First-principles data

harmonic transition-state theory on optB88-vdW//rev-vdW-DF2 run on step MoO2Cl2* + B* → MoO2Cl* + BCl* on Mo(110) with a preadsorbed B coverage of 23.2 nm⁻², cell cross-section 1.12 nm^2 (remark: the same calculation in rev-vdW-DF2 missed its lab check on clean surfaces' barriers; the barrier may be far too high, as the path may not begin at the reactant's lowest pose; may be too fast, as any rise to the separated fragments isn't counted) finished: log₁₀(k1/s⁻¹), forward step, per site with θ = 1 for each adsorbed reactant, T = 200 °C = -10.7, log₁₀(k1/s⁻¹), forward step, per site with θ = 1 for each adsorbed reactant, T = 300 °C = -6.4, log₁₀(k1/s⁻¹), forward step, per site with θ = 1 for each adsorbed reactant, T = 400 °C = -3.4
harmonic transition-state theory on rev-vdW-DF2 run on reaction Ru(chd)(CO)3* + O* → Ru(CO)3* + cyclo[CH(O)CH2CH2CHCHCH]* on Ru(0001), chd: 1,3-cyclohexadiene (remark: this method missed its lab check on barriers; only an estimate, as no saddle converged) finished: log₁₀(k1/s⁻¹), forward step, per site with θ = 1 for each adsorbed reactant, T = 200 °C = -12.3, log₁₀(k1/s⁻¹), forward step, per site with θ = 1 for each adsorbed reactant, T = 300 °C = -7.5, log₁₀(k1/s⁻¹), forward step, per site with θ = 1 for each adsorbed reactant, T = 400 °C = -4.0, lg(k_rev/s⁻¹) at 300 °C, site-normalised, unit coverages = -5.9
harmonic transition-state theory on r²SCAN+rVV10//rev-vdW-DF2 run on loss of one H atom from adsorbed CH2CH(CH2)OH to the Ir(111) surface, leaving CH2C(CH2)OH* and H* (remark: the same calculation in rev-vdW-DF2 missed its lab check on barriers) finished: log10 of the forward rate constant in s⁻¹ at 200 °C = 8.3, log10 of the forward rate constant in s⁻¹ at 300 °C = 9.2, log10 of the forward rate constant in s⁻¹ at 400 °C = 9.9, lg(k_rev/s⁻¹) at 300 °C, site-normalised, unit coverages = 5.0
harmonic transition-state theory on r²SCAN+rVV10//rev-vdW-DF2 run on loss of one H atom from adsorbed SiHCl2 to the Rh(111) surface, leaving SiCl2* and H* (remark: the same calculation in rev-vdW-DF2 missed its lab check on barriers; the saddle is mainly another motion than the bond's breaking; the slab's lower magnetic state isn't used) finished: log10 of the forward rate constant in s⁻¹ at 200 °C = 11.0, log10 of the forward rate constant in s⁻¹ at 300 °C = 11.3, log10 of the forward rate constant in s⁻¹ at 400 °C = 11.6, lg(k_rev/s⁻¹) at 300 °C, site-normalised, unit coverages = 3.7
harmonic transition-state theory on rev-vdW-DF2 run on surface decomposition of HCO* to CH* + O* on the Si termination of tetragonal-phase MoSi2(112) (remark: this method missed its lab check on barriers) finished: log10 of the forward rate constant in s⁻¹ at 200 °C = 4.4, log10 of the forward rate constant in s⁻¹ at 300 °C = 5.9, log10 of the forward rate constant in s⁻¹ at 400 °C = 7.0
harmonic transition-state theory on RPBE//rev-vdW-DF2 run on loss of one H atom from adsorbed CHCHCCH to the Cu(111) surface, leaving CHCHCC* and H* finished: log10 of the forward rate constant in s⁻¹ at 200 °C = 0.6, log10 of the forward rate constant in s⁻¹ at 300 °C = 3.0, log10 of the forward rate constant in s⁻¹ at 400 °C = 4.6, lg(k_rev/s⁻¹) at 300 °C, site-normalised, unit coverages = 5.2